Simulation summary

Calculations on the point defect Mn_Al in AlN (charge +1, spin 3/2, about Cs symmetry, nucleus: Al with 4 N at 1.87 to 1.94 Å, 3.05 Å from the atom with the most spin, mean of 2 alike) with DFT-HSE06 (remark: the isotropic part lacks core polarization) yield a ²⁷Al Fermi contact coupling A_iso of 3.57 MHz and a b(²⁷Al) = (A_∥ − A_iso)/2 of 0.81 MHz.
Calculations on the point defect Mn_Al in α-Al₂O₃ (R-3c, rhombohedral) (charge -1, spin 5/2, about C3 symmetry, nucleus: Al with 6 O at 1.80 to 2.00 Å, 3.16 Å from the atom with the most spin, mean of 3 alike) with PBEsol on HSE06 geometries (remark: the isotropic part lacks core polarization) yield a ²⁷Al Fermi contact coupling A_iso of 1.88 MHz and a b(²⁷Al) = (A_∥ − A_iso)/2 of 0.63 MHz.